crystal & case & functional & remark & result \\
\hline
CH₃O(ads) → HCHO(ads) + H(ads) on the Mo(111) surface & - & harmonic transition-state theory on RPBE//rev-vdW-DF2 & - & log10 k_fwd (s⁻¹) at 200 °C 5.3; log10 k_fwd (s⁻¹) at 300 °C 6.5; log10 k_fwd (s⁻¹) at 400 °C 7.3; log10 of the backward rate constant in site⁻¹ s⁻¹ at 300 °C and unit coverages 5.6 \\
CH₂CHCHCH₂O(ads) → CH₂CHCHCH₂(ads) + O(ads) on the Rh(211) surface & - & harmonic transition-state theory on rev-vdW-DF2 & this method missed its lab check on barriers & log10 k_fwd (s⁻¹) at 200 °C 5.6; log10 k_fwd (s⁻¹) at 300 °C 7.0; log10 k_fwd (s⁻¹) at 400 °C 8.0; log10 of the backward rate constant in site⁻¹ s⁻¹ at 300 °C and unit coverages -1.1 \\
reaction Al(hfac)(CH3)* → Al(hfac)* + CH3* on Ru(0001) & hfac: hexafluoroacetylacetonate & harmonic transition-state theory on r2SCAN+rVV10//rev-vdW-DF2 & the same calculation in rev-vdW-DF2 missed its lab check on barriers & log10 k_fwd (s⁻¹) at 200 °C 3.4; log10 k_fwd (s⁻¹) at 300 °C 4.9; log10 k_fwd (s⁻¹) at 400 °C 5.9; log10 of the backward rate constant in site⁻¹ s⁻¹ at 300 °C and unit coverages 6.3 \\
*NH₂NH → *NHNH + *H on Ir(111) predosed with fluorine to 13.6 atoms nm⁻² & 1.03 nm² cell & harmonic transition-state theory on rev-vdW-DF2 & this method missed its lab check on clean surfaces' barriers; the barrier may be too high, as the path starts above the reactants' lowest state & log10 k_fwd (s⁻¹) at 200 °C 1.7; log10 k_fwd (s⁻¹) at 300 °C 3.7; log10 k_fwd (s⁻¹) at 400 °C 5.2; log10 of the backward rate constant in site⁻¹ s⁻¹ at 300 °C and unit coverages 5.5 \\
CCCH₂CH(O)O(ads) → CCCHCH(O)O(ads) + H(ads) on the W(110) surface & - & harmonic transition-state theory on RPBE//rev-vdW-DF2 & - & log10 k_fwd (s⁻¹) at 200 °C 2.1; log10 k_fwd (s⁻¹) at 300 °C 4.0; log10 k_fwd (s⁻¹) at 400 °C 5.4; log10 of the backward rate constant in site⁻¹ s⁻¹ at 300 °C and unit coverages 5.5 \\
reaction Al(C2H5)(acac)* → Al(acac)* + C2H5* on Al-terminated RuAl(100) & acac: acetylacetonate & harmonic transition-state theory on optB88-vdW//rev-vdW-DF2 & the same calculation in rev-vdW-DF2 missed its lab check on barriers & log10 k_fwd (s⁻¹) at 200 °C -3.0; log10 k_fwd (s⁻¹) at 300 °C -0.3; log10 k_fwd (s⁻¹) at 400 °C 1.6; log10 of the backward rate constant in site⁻¹ s⁻¹ at 300 °C and unit coverages 4.6 \\
splitting of chemisorbed CH₃NH into adsorbed CH₂NH and a hydrogen adatom on Si-terminated NbSi₂(101̄2) & - & harmonic transition-state theory on RPBE//rev-vdW-DF2 & - & log10 k_fwd (s⁻¹) at 200 °C -1.4; log10 k_fwd (s⁻¹) at 300 °C 1.1; log10 k_fwd (s⁻¹) at 400 °C 2.8; log10 of the backward rate constant in site⁻¹ s⁻¹ at 300 °C and unit coverages 6.2 \\
decomposition of adsorbed AlH₂(CH₃) to adsorbed AlH₂ and adsorbed CH₃ on Al/Ni-terminated NiAl(110) & - & harmonic transition-state theory on r2SCAN+rVV10//rev-vdW-DF2 & the same calculation in rev-vdW-DF2 missed its lab check on barriers & log10 k_fwd (s⁻¹) at 200 °C 3.6; log10 k_fwd (s⁻¹) at 300 °C 5.1; log10 k_fwd (s⁻¹) at 400 °C 6.2; log10 of the backward rate constant in site⁻¹ s⁻¹ at 300 °C and unit coverages 10.8; reactive sticking coefficient at 300 °C (log10) 0.0 \\